Compound & Space group & Method & Remark & Debye-averaged speed of sound [km s⁻¹] & max. P-wave velocity VP over all directions [km s⁻¹] & min. single-crystal sound speed (all directions) [km s⁻¹] & Characteristic acoustic impedance of the polycrystalline material [MRayl] & Minimum lattice thermal conductivity at room temperature (Cahill model) [W/mK] \\
\hline
RbPt₃In₅Ga & Pmmn & r²SCAN+rVV10 & metallic, and in good metals electrons carry most of the heat & 1.50 & 3.40 & 1.07 & 24.4 & 0.36 \\
BiVO₄ & I4₁/acd & r2SCAN & - & 2.34 & 5.00 & 1.31 & 26.9 & 0.76 \\
K₂HfO₃ & Immm & r²SCAN+rVV10 & - & 2.12 & 7.21 & 0.45 & 27.1 & 0.80 \\
Sr₂₃CePoTe₇O₄₈ & P-1 & r2SCAN & - & 3.43 & 6.13 & 2.59 & 31.8 & 0.95 \\
CsAsSeS₅ & Pmn2₁ & r²SCAN+rVV10 & - & 1.21 & 2.53 & 0.58 & 7.4 & 0.26 \\
Rh2Ir2Si3As & P21/c & r2SCAN & metallic, and in good metals electrons carry most of the heat & 3.30 & 6.32 & 2.37 & 60.0 & 0.95 \\
AcI₃ & P2₁/m & r²SCAN+rVV10 & - & 1.30 & 2.57 & 0.95 & 10.1 & 0.18 \\
Sc₄Zr₉S₂₄ & C2/m & r²SCAN+rVV10 & - & 2.75 & 6.28 & 1.73 & 16.1 & 0.65 \\
Ca₄HfTi₃O₁₂ & P2₁/c & r2SCAN & - & 5.24 & 8.37 & 4.37 & 39.9 & 1.43 \\
Cu₁₆ZnGa₁₅Se₁₆S₁₅I & P1 & r2SCAN & - & 2.85 & 5.19 & 2.03 & 24.6 & 0.69 \\
Sc5Hf6N12 & C2/m & r2SCAN & metallic, and in good metals electrons carry most of the heat & 4.83 & 7.51 & 4.20 & 64.3 & 1.35 \\
Ba₃HfSnSe₄S₃ & P6₃ & r²SCAN+rVV10 & - & 1.95 & 3.41 & 1.65 & 16.0 & 0.37 \\